First-principles data

* Ti6ZnSn (space group P4/mmm), -3% uniaxial strain along [001], other dimensions held: GGA-PBEsol calculated band gap 0.0 eV
* Pt2Al (space group P63/mmc): HSE06 calculated band gap 0.0 eV
* SnC2N2Se2 (space group P-1): HSE06 calculated band gap 2.9 eV
* V2Au (space group C2/m), +0.5% biaxial strain in the (100) plane: GGA-PBEsol calculated band gap 0.0 eV
* Na2Li4UO6 (space group P-3m1): r²SCAN calculated band gap 2.3 eV
* LiScPdGe (space group P4222): LDA calculated band gap 0.0 eV
* Pd4CdAg2 (space group Immm): HSE06 calculated band gap 0.0 eV
* C7H3F2As (space group P21/m): HSE06+D3 calculated band gap 3.1 eV